Simulation summary

Task: estimate the rVV10 result for a sheet of SrBiSe2F (space group P4/nmm) (2 layers).
Answer: ionization energy 5.5 eV

Task: estimate the DFT-HSE06 result for Ca4NiS6 (space group R-3c).
Answer: directionally averaged hole effective mass (harmonic mean) 0.570 m_e

Task: estimate the r2SCAN+SOC result for the (0001) surface of Hf6In2N (space group P-3m1) (20.4 Å film).
Answer: calculated energy gap 0.0 eV

Q: What does WC give for a (11-20)-oriented tricalcium dinitride surface (space group P-3m1, no. 164) (9.6 Å thick film)?
A: The ionization energy is 2.1 eV.

Q: What does DFT-PBEsol give for the Au<sub>Cu</sub> defect in La<sub>3</sub>Cu<sub>4</sub>Al<sub>4</sub> (space group I-42m, no. 121) (1 of 12 replaced)?
A: The ΔE<sub>sub</sub> is -1.1 eV.

Q: What does mBEEF give for a neutral Ir vacancy (5-fold site) in La2Ir3ZnGe4 (space group C222) (30-atom cell, from the pure elements) (remark: doubtful: it includes the strain energy of another functional's geometry)?
A: The E<sub>f</sub> is 1.9 eV.

Task: estimate the DFT-PBEsol result for the Nb<sub>Ta</sub> defect (site 2 of 2) in TaWC (space group P-3m1, no. 164) (doped with 25% niobium).
Answer: DOS near E<sub>F</sub> (about ±0.4 eV) 0.358 states/eV per atom

Task: estimate the OFR2 result for UV<sub>2</sub>O<sub>6</sub> (space group P-31m, no. 162).
Answer: max. atomic spin moment m<sub>s</sub> 1.373 μB

Task: estimate the DFT-PBEsol result for a (100)-oriented Sc<sub>2</sub>Se surface (space group Pnma, no. 62) (14.4 Å thick film).
Answer: calculated energy gap 0.0 eV

Q: What does v2-sregTM give for a (101) thin film of CaCu<sub>4</sub>Zn<sub>4</sub> (approximately 11 Å thick, indexed in the ordered unit cell, with Au on the outermost Cu sites)?
A: The electron work function is 4.3 eV.

Task: estimate the DFT (LDA) result for TiCoSi (space group P2<sub>1</sub>/m, no. 11).
Answer: calculated energy gap 0.0 eV

Q: What does r2SCAN+D3(BJ) give for a (001)-oriented LiTiSi<sub>2</sub>O<sub>6</sub> clinopyroxene surface (space group C2/c, no. 15) (9.9 Å thick film)?
A: The magnetic moment is 0.0 μB per atom.

Q: What does OFR2 give for the O<sub>i</sub> (q = 0) defect in Pt<sub>3</sub>Ni<sub>5</sub>GeSi<sub>3</sub> (space group Pm, no. 6) (simulation box of 24 atoms)?
A: The DOS near E<sub>F</sub> (about ±0.4 eV) is 0.313 states/eV per atom.

Task: estimate the DFT-HSE06 result for FePtCu<sub>2</sub> (space group I-4m2, no. 119) (remark: doubtful: it includes the strain energy of another functional's geometry).
Answer: formation energy -0.2 eV/atom

Task: estimate the DFT-PBEsol result for the (100) surface of Au2Ag3Zn6 (space group C2/m) (12.5 Å film) (remark: doubtful).
Answer: electron work function 4.5 eV

Q: What does DFT-PBEsol give for Ba2Fe3CuGa10 (space group Cm)?
A: The atomic volume is 18 Å3/atom.

Q: What does HISS give for Nb substituting for Sc (next to 4 In and 8 Sc) in Sc6InGa (space group P4/mmm) (1 in 24)?
A: The DOS near E<sub>F</sub> (about ±0.4 eV) is 1.016 states/eV per atom.

Task: estimate the MACE-MPA-0 (machine-learned potential) result for HfZrCu<sub>6</sub> (space group R-3, no. 148).
Answer: formation energy -0.1 eV/atom

Q: What does DFT-r2SCAN give for the Al<sub>Ga</sub> (q = 0) defect in GaAlBAs<sub>3</sub> (space group Imm2, no. 44) (supercell size: 54 atoms, reference: pure elements)?
A: The E<sub>f</sub> is -0.3 eV.

Task: estimate the MACE-MPA-0 (machine-learned potential) result for V<sub>9</sub>Te<sub>5</sub>Se<sub>3</sub> (space group P1, no. 1).
Answer: bulk modulus B<sub>0</sub> 52 GPa

Q: What does DFT-r2SCAN give for Hf substituting for Ta (site 1 of 2) in Ta4SnC2As (space group P-6m2) (1 in 16)?
A: The ΔE<sub>sub</sub> is -0.9 eV.

Task: estimate the vdW-DF2 result for the Va<sub>Hf</sub> (q = 0) defect in HfZrN<sub>2</sub> (space group Pmmn, no. 59) (simulation box of 32 atoms).
Answer: DOS near E<sub>F</sub> (about ±0.4 eV) 0.281 states/eV per atom

Q: What does r2SCAN+D3(BJ) give for an ultrathin sheet of Pt<sub>4</sub>S<sub>3</sub>Se<sub>3</sub>Te<sub>2</sub> (space group Cm, no. 8) (1 monolayer) (remark: doubtful)?
A: The ionization energy is 5.5 eV.

Q: What does r2SCAN+D3(BJ) give for the Va<sub>S</sub> (q = 0) defect (site 3 of 10) in NbW<sub>4</sub>S<sub>10</sub> (space group Cm, no. 8) (supercell size: 30 atoms, reference: pure elements)?
A: The E<sub>f</sub> is 3.5 eV.